Simulation summary

We ran MACE-MPA-0 (machine-learned potential) on Fe$_2$Hf in Fd$\bar{3}$m and found that its mean atomic volume is 14 Å³ per atom.
When a sheet of SnBiSbTe4 (+1% uniaxial strain in its plane, at right angles to a shortest lattice vector) is calculated with HSE06@PBE, the IP is 5.2 eV.